Computed values

In-Ga-Zn oxide (amorphous, 1:1:4 metal atomic ratio), H atom (of a hydroxyl; nearest O at 0.988 and 1.70 Å; its O has Zn at 2.04 Å (which has 4 O), Ga at 2.07 Å (5 O), Zn at 2.31 Å (4 O)) at interstitial H (charge -1; as a hydroxyl; nearest metals Zn at 2.4 Å, Ga at 2.6 Å, Zn at 2.6 Å, Ga at 2.7 Å and Zn at 2.8 Å); r2SCAN (remark: such values missed their lab check, which had only other elements; a learned potential made the glass; the structure isn't a minimum in HSE06; it may ionize in a larger cell; metals trap two of the electrons, and in HSE06 such forms are almost never as stable as charge +1; includes a lasting rearrangement of the glass); C_Q(²H) 0.219 MHz; EFG asymmetry parameter η 0.05